Calculated properties

formula  space group  case  theory  remark  result
tetragonal CaPt2TiY  No. 119  -  HSE06  without LO-TO splitting  top zone-centre optical mode 243 cm^-1
hexagonal Hg3SeTe2  No. 186  -  PET-MAD-S 1.6 (machine-learned potential)  -  formation energy -0.21 eV atom⁻¹
orthorhombic CuPSe  No. 62  -  HSE06  doubtful: it includes the strain energy of another functional's geometry  formation energy -0.21 eV atom⁻¹
trigonal As2CaLaPd2  No. 164  +3.6% [11-20] uniaxial strain  vdW-DF-cx  -  near-Fermi-level density of states (DOS, window half-width ≈ 0.2 eV) 0.479 states/eV per atom; σ_uniaxial (tensile > 0) 3.840 GPa
tetragonal AlH5Rb2  No. 123  -  r²SCAN  -  εs 6.9
tetragonal Ni2PtSi  No. 140  -  optB86b-vdW  -  near-Fermi-level density of states (DOS, window half-width ≈ 0.4 eV) 0.559 states/eV per atom
Ru2Ge3  P-4c2  at 12 GPa  GGA-PBEsol  without LO-TO splitting  top zone-centre optical mode 371 cm^-1
rhombohedral PbSSeSn  No. 160  +2.4% isotropic strain within the (0001) plane  r²SCAN  -  energy relative to the unstrained structure 6.797 meV per atom; average in-plane stress (tensile positive) 1.719 GPa